Calculated properties

Crystal  Symmetry  Case  Method  Remark  Result
3C-silicon carbide  F$\bar{4}$3m, No. 216  Ga-for-Si substitution (GaSi), ground-state configuration in each charge state  DFT-HSE06  not checked against measurements  lowest principal value of the force dipole tensor at defect charge q = 0 (positive when it dilates the crystal) 2.2 eV; middle principal value of the elastic dipole tensor P$_{ij}$ at q = 0 (positive = expands the crystal) 8.8 eV; P$_{1}$ in the 0 charge state (elastic dipole principal values ordered P$_{1}$ ≥ P$_{2}$ ≥ P$_{3}$, positive for dilatation of the crystal) 8.8 eV
baddeleyite-type hafnium oxide  -  Si-for-Hf substitution adjacent to a N interstitial ($\mathrm{Si_{Hf}}$–$\mathrm{N_{i}}$), ground-state configuration in each charge state  DFT-r2SCAN  not checked against measurements  lowest principal value of the force dipole tensor at defect charge q = +1, Fermi level at the top of the valence band (positive when it dilates the crystal) -1.7 eV; median eigenvalue of P$_{ij}$ for q = +1 and E$_{F}$ = E$_{v}$ (positive = lattice expansion) 5.8 eV; largest principal value of the elastic dipole tensor in charge state +1 with the Fermi level at the VBM (positive for lattice expansion) 9.8 eV
α-Al2O3  -  Bi on Al's site, in its lowest form at each charge  DFT-r2SCAN  not checked against measurements  lowest principal value of the force dipole tensor at defect charge q = 0 (positive when it dilates the crystal) 18.5 eV; middle principal value of the elastic dipole tensor P$_{ij}$ at q = 0 (positive = expands the crystal) 32.0 eV; P$_{1}$ in the 0 charge state (elastic dipole principal values ordered P$_{1}$ ≥ P$_{2}$ ≥ P$_{3}$, positive for dilatation of the crystal) 32.0 eV
c-silicon  -  B at a substitutional site adjacent to N at a substitutional site (BSi–NSi), ground-state configuration in each charge state  DD-r²SCAN  -  lowest principal value of the force dipole tensor at defect charge q = -1, Fermi level at the top of the valence band (positive when it dilates the crystal) -26.4 eV; median eigenvalue of P$_{ij}$ for q = -1 and E$_{F}$ = E$_{v}$ (positive = lattice expansion) -26.4 eV; largest principal value of the elastic dipole tensor in charge state -1 with the Fermi level at the VBM (positive for lattice expansion) -4.5 eV